DFT results

Sb on Si's site next to Se on Si's site in diamond cubic Si (Fd-3m) (charge 0, spin 1/2, about C3v symmetry, nucleus: Si with 3 Si at 2.33 to 2.34 Å and 1 Se at 2.42 Å, with the most spin, mean of 3 alike) was studied in HSE06 (remark: probably depends on the cell's size; the isotropic part lacks core polarization), where its smallest-magnitude principal value of the ²⁹Si hyperfine tensor equals -11.1 MHz, its median-magnitude eigenvalue of A(²⁹Si) equals -11.3 MHz and its largest-magnitude principal component of A(²⁹Si) equals -44.3 MHz.
Within HSE06, substitutional vanadium on the Si site adjacent to substitutional As on the Si site in 4H-silicon carbide (4H polytype, charge 0, spin 1, on the hexagonal site of Si and the quasi-cubic site of Si, about Cs symmetry, nucleus: Si with 4 C at 1.84 to 1.90 Å, 3.1 Å from the atom with the most spin, mean of 2 alike) (remark: the isotropic part lacks core polarization) is found to have a smallest-magnitude principal value of the ²⁹Si hyperfine tensor of -12.4 MHz, a median-magnitude eigenvalue of A(²⁹Si) of -12.6 MHz and a largest-magnitude principal component of A(²⁹Si) of -15.3 MHz.
Within HSE06, an Y–Si defect pair (Y_Hf–Si_Hf) in zircon-type hafnium orthosilicate (charge 0, spin 1/2, about Cs symmetry, nucleus: Si with 4 O at 1.59 to 1.65 Å, 3.1 Å from the atom with the most spin) (remark: a lower, rearranged state exists; the isotropic part lacks core polarization) is found to have a smallest-magnitude principal value of the ²⁹Si hyperfine tensor of 0.63 MHz, a median-magnitude eigenvalue of A(²⁹Si) of 1.65 MHz and a largest-magnitude principal component of A(²⁹Si) of 1.83 MHz.
Within HSE06, Hf on Si's site next to Mg on Si's site in β-Si3N4 (P63/m) (charge -1, spin 1/2, about Cs symmetry, nucleus: Si with 4 N at 1.69 to 1.72 Å, 1.69 Å from the atom with the most spin) (remark: the isotropic part lacks core polarization) is found to have a smallest-magnitude principal value of the ²⁹Si hyperfine tensor of 27.5 MHz, a median-magnitude eigenvalue of A(²⁹Si) of 27.9 MHz and a largest-magnitude principal component of A(²⁹Si) of 29.3 MHz.
Within HSE06, Ga on Si's site next to Ga on Si's site in α-quartz SiO2 (P3221) (charge -1, spin 1/2, about C1 symmetry, nucleus: Si with 4 O at 1.59 to 1.62 Å, 3.4 Å from the atom with the most spin) (remark: the isotropic part lacks core polarization) is found to have a smallest-magnitude principal value of the ²⁹Si hyperfine tensor of -0.15 MHz, a median-magnitude eigenvalue of A(²⁹Si) of 0.89 MHz and a largest-magnitude principal component of A(²⁹Si) of 0.95 MHz.
Within HSE06, Ag on Si's site in zinc-blende SiGe (F-43m) (an ordered alloy, charge +1, spin 1, about Cs symmetry, nucleus: Si with 4 Ge at 2.38 to 2.40 Å, 6.21 Å from the atom with the most spin, mean of 2 alike) (remark: the isotropic part lacks core polarization) is found to have a smallest-magnitude principal value of the ²⁹Si hyperfine tensor of 0.15 MHz, a median-magnitude eigenvalue of A(²⁹Si) of -0.34 MHz and a largest-magnitude principal component of A(²⁹Si) of -6.32 MHz.